Simulation summary

formula  space group  system  functional  remark  result  lab value
HgZnSeSO8  Pm  -  PBE+D3(BJ)  doubtful  direction-averaged hole mass mh (harmonic mean) 1.786 m_e  -
monoclinic Be2Cd4ZnHgSe8  Cm  -  PBE  -  direction-averaged hole mass mh (harmonic mean) 0.219 m_e; energy of mixing ΔE_mix (reference states: BeCd2ZnSe4 and BeCd2HgSe4, both in space group Pm) 2.235 meV per atom  -
Na2BiSbO6  R3  -  AM05  doubtful  direction-averaged hole mass mh (harmonic mean) 5.731 m_e  -
monoclinic yttrium scandium aluminum nitride YScAl4N6  Pm  -  PBE  -  direction-averaged hole mass mh (harmonic mean) 0.435 m_e  -
Cd5SeTe4  Cm  -  TPSS  -  direction-averaged hole mass mh (harmonic mean) 0.188 m_e  -
rhombohedral aluminum indium oxide AlInO3  R3c  -  PW91  -  direction-averaged hole mass mh (harmonic mean) 2.902 m_e  -
Zn2PBr  R3m  -  r2SCAN  doubtful: the gap is so narrow that the bands may be inverted  direction-averaged hole mass mh (harmonic mean) 0.242 m_e  -
cubic Al4Sb3As  P-43m  -  PBE  -  direction-averaged hole mass mh (harmonic mean) 0.168 m_e; Voigt–Reuss–Hill shear modulus 31.26 GPa; aggregate Young's modulus Y (VRH) 78.48 GPa; highest Gamma-point phonon wavenumber of the calculated cell 342.9 cm⁻¹; energy of mixing ΔE_mix (reference states: AlAs and AlSb, both in space group F-43m) 22.74 meV per atom  -
TiRuO3  R3c  -  r2SCAN+rVV10  -  direction-averaged hole mass mh (harmonic mean) 1.087 m_e  -
Hf3TiS8  P2/m  -  PBE+D3(BJ)  -  direction-averaged hole mass mh (harmonic mean) 0.581 m_e  -
cubic lithium zinc cadmium chloride Li4ZnCdCl8  F-43m  -  PBE  doubtful  direction-averaged hole mass mh (harmonic mean) 1.152 m_e  -
rhombohedral silver bismuth oxide AgBiO2  R-3m  -  PBEsol  doubtful  direction-averaged hole mass mh (harmonic mean) 1.449 m_e  -
monoclinic BiSb3Se4Te2  Pm  2D sheet, 2 ML  PBE+D3(BJ)  -  direction-averaged hole mass mh (harmonic mean) 0.276 m_e  -
rhombohedral yttrium lutetium aluminum oxide YLuAl2O6  R32  -  PBEsol  -  direction-averaged hole mass mh (harmonic mean) 0.876 m_e; highest Gamma-point phonon wavenumber of the calculated cell 768.0 cm⁻¹  -
2H-WSSe  P63mc  -  r2SCAN+rVV10  -  direction-averaged hole mass mh (harmonic mean) 0.730 m_e  -
orthorhombic Sb2Te3  Pnma  -  PBE+D3(BJ)  doubtful: the gap is so narrow that the bands may be inverted  direction-averaged hole mass mh (harmonic mean) 1.261 m_e  Sb2Te3 (R-3m): hole mass = 0.34 m_e (300 K)
orthorhombic sodium lanthanum zirconium oxide NaLaZr2O6  Imm2  -  PBEsol  doubtful  direction-averaged hole mass mh (harmonic mean) 1.891 m_e  -
monoclinic Mo2SSe2Te  P21/m  2D sheet, 1-layer  PBE+D3(BJ)  -  direction-averaged hole mass mh (harmonic mean) 0.702 m_e  -
tetragonal NaLaHfZrO6  I-4  -  PBE  -  direction-averaged hole mass mh (harmonic mean) 1.270 m_e  -
rhombohedral gallium lanthanum yttrium oxide Ga2LaYO6  R32  -  r2SCAN  doubtful  direction-averaged hole mass mh (harmonic mean) 1.655 m_e  -
trigonal In2SeS  P3m1  2D sheet, 1-layer  GLLB-SC  -  direction-averaged hole mass mh (harmonic mean) 4.014 m_e  -
orthorhombic cadmium hafnium oxide Cd2HfO4  Pbam  -  PBE  -  direction-averaged hole mass mh (harmonic mean) 1.151 m_e  -
rhombohedral indium gallium selenide InGaSe2  R3m  -  PBE+D3(BJ)  -  direction-averaged hole mass mh (harmonic mean) 0.120 m_e; Voigt–Reuss–Hill shear modulus 17.24 GPa; aggregate Young's modulus Y (VRH) 43.04 GPa; single-crystal elastic constant C11 74.98 GPa; single-crystal elastic constant C12 21.71 GPa  -
tetragonal Zr2TiSiO8  I-4m2  -  PBE  -  direction-averaged hole mass mh (harmonic mean) 4.308 m_e; Voigt–Reuss–Hill shear modulus 71.42 GPa; aggregate Young's modulus Y (VRH) 190.9 GPa; single-crystal elastic constant C11 335.5 GPa; single-crystal elastic constant C12 81.91 GPa; single-crystal elastic constant C13 134.7 GPa  -